MgS2 (space group R-3m, rhombohedral) by HSE → calculated band gap 2.11 eV
In5CuSe6S2 (space group R3m, rhombohedral), lattice fixed to that of Sc5CuSe6S2 by r²SCAN → calculated band gap 0.15 eV